Calculated properties

* Ba2O6SnTi (P4/mmm), +4.5% strain along the [110] axis, no transverse cell relaxation: LAK (remark: doubtful) hole effective mass mh* harmonically averaged over directions 1.345 m_0
* BeHgTe4Zn2 (C2): PBEsol hole effective mass mh* harmonically averaged over directions 0.187 m_0
* O6Pb2SnTi (P4/mmm): LAK hole effective mass mh* harmonically averaged over directions 0.536 m_0
* Bi2FeO6Sc (R3), (0001)-plane biaxial strain: -1%: PBEsol (remark: not the ground state; doubtful) hole effective mass mh* harmonically averaged over directions 2.847 m_0
* S4Se2Sn3 (Cm), (001)-plane biaxial strain: -0.75%: r2SCAN+D3(BJ) hole effective mass mh* harmonically averaged over directions 0.668 m_0, strain energy 1.352 meV atom⁻¹, average in-plane stress (tensile positive) -1.189 GPa
* Al2HfO6Pb (P4/mmm): revPBE (remark: doubtful) hole effective mass mh* harmonically averaged over directions 2.275 m_0
* tantalum pentoxide (Pmmn), uniaxial strain ∥ [001]: +3%: GLLB-SC hole effective mass mh* harmonically averaged over directions 2.743 m_0
* CFKO3Sr (P-6m2), uniaxial strain ∥ [0001]: -0.75%: r2SCAN (remark: doubtful) hole effective mass mh* harmonically averaged over directions 2.000 m_0